DFT results

Compound  Space group  Method  Result
Rh₃Te₂  Cmcm, no. 63  r2SCAN meta-GGA  square root of the per-axis mean-square displacement (MSD) of Rh at 0 K 0.038 Å; square root of the per-axis mean-square displacement (MSD) of Te at 0 K 0.034 Å
Al₆B₅O₁₅F₃  P6₃/m, no. 176  r2SCAN meta-GGA  square root of the per-axis mean-square displacement (MSD) of Al at 0 K 0.042 Å; square root of the per-axis mean-square displacement (MSD) of B at 0 K 0.049 Å; square root of the per-axis mean-square displacement (MSD) of O at 0 K 0.049 Å; square root of the per-axis mean-square displacement (MSD) of F at 0 K 0.052 Å
Zn₂SeS  R3m, no. 160  r2SCAN meta-GGA  square root of the per-axis mean-square displacement (MSD) of Zn at 0 K 0.048 Å; square root of the per-axis mean-square displacement (MSD) of Se at 0 K 0.041 Å; square root of the per-axis mean-square displacement (MSD) of S at 0 K 0.050 Å
Co21Ge2B6  Fm-3m  r2SCAN meta-GGA  square root of the per-axis mean-square displacement (MSD) of Co at 0 K 0.039 Å; square root of the per-axis mean-square displacement (MSD) of Ge at 0 K 0.043 Å; square root of the per-axis mean-square displacement (MSD) of B at 0 K 0.057 Å
GaTi₂C MAX phase  -  r2SCAN meta-GGA  square root of the per-axis mean-square displacement (MSD) of Ti at 0 K 0.037 Å; square root of the per-axis mean-square displacement (MSD) of Ga at 0 K 0.046 Å; square root of the per-axis mean-square displacement (MSD) of C at 0 K 0.051 Å
ZrSrSi₃O₉  P6̄c2, no. 188  r2SCAN meta-GGA  square root of the per-axis mean-square displacement (MSD) of Sr at 0 K 0.046 Å; square root of the per-axis mean-square displacement (MSD) of Zr at 0 K 0.034 Å; square root of the per-axis mean-square displacement (MSD) of Si at 0 K 0.041 Å; square root of the per-axis mean-square displacement (MSD) of O at 0 K 0.058 Å
Rh₂SrGe₂  I4/mmm, no. 139  r2SCAN meta-GGA  square root of the per-axis mean-square displacement (MSD) of Sr at 0 K 0.041 Å; square root of the per-axis mean-square displacement (MSD) of Rh at 0 K 0.035 Å; square root of the per-axis mean-square displacement (MSD) of Ge at 0 K 0.039 Å
K₂B₁₂H₁₂  Fm3̄, no. 202  r2SCAN meta-GGA  square root of the per-axis mean-square displacement (MSD) of K at 0 K 0.072 Å; square root of the per-axis mean-square displacement (MSD) of B at 0 K 0.068 Å; square root of the per-axis mean-square displacement (MSD) of H at 0 K 0.140 Å
InPdCa  Pnma, no. 62  r2SCAN meta-GGA  square root of the per-axis mean-square displacement (MSD) of Ca at 0 K 0.055 Å; square root of the per-axis mean-square displacement (MSD) of Pd at 0 K 0.043 Å; square root of the per-axis mean-square displacement (MSD) of In at 0 K 0.040 Å
In₂TeSe₂  I4₁md, no. 109  r²SCAN+rVV10  square root of the per-axis mean-square displacement (MSD) of In at 0 K 0.046 Å; square root of the per-axis mean-square displacement (MSD) of Te at 0 K 0.053 Å; square root of the per-axis mean-square displacement (MSD) of Se at 0 K 0.048 Å
RbNbO3  P4mm  r2SCAN meta-GGA  square root of the per-axis mean-square displacement (MSD) of Rb at 0 K 0.047 Å; square root of the per-axis mean-square displacement (MSD) of Nb at 0 K 0.035 Å; square root of the per-axis mean-square displacement (MSD) of O at 0 K 0.063 Å
orthorhombic perovskite ScNdO₃  -  r2SCAN meta-GGA  square root of the per-axis mean-square displacement (MSD) of Nd at 0 K 0.033 Å; square root of the per-axis mean-square displacement (MSD) of Sc at 0 K 0.039 Å; square root of the per-axis mean-square displacement (MSD) of O at 0 K 0.057 Å
NbAlO₄  C2/m, no. 12  r2SCAN meta-GGA  square root of the per-axis mean-square displacement (MSD) of Al at 0 K 0.044 Å; square root of the per-axis mean-square displacement (MSD) of Nb at 0 K 0.031 Å; square root of the per-axis mean-square displacement (MSD) of O at 0 K 0.054 Å
Zn₃Zr₃N  Fd3̄m, no. 227  r2SCAN meta-GGA  square root of the per-axis mean-square displacement (MSD) of Zr at 0 K 0.035 Å; square root of the per-axis mean-square displacement (MSD) of Zn at 0 K 0.043 Å; square root of the per-axis mean-square displacement (MSD) of N at 0 K 0.053 Å
Co₂LaB₂  I4/mmm, no. 139  r2SCAN meta-GGA  square root of the per-axis mean-square displacement (MSD) of La at 0 K 0.035 Å; square root of the per-axis mean-square displacement (MSD) of Co at 0 K 0.036 Å; square root of the per-axis mean-square displacement (MSD) of B at 0 K 0.058 Å
BaMn₂O₈  Fddd, no. 70  r2SCAN meta-GGA  square root of the per-axis mean-square displacement (MSD) of Ba at 0 K 0.041 Å; square root of the per-axis mean-square displacement (MSD) of Mn at 0 K 0.041 Å; square root of the per-axis mean-square displacement (MSD) of O at 0 K 0.062 Å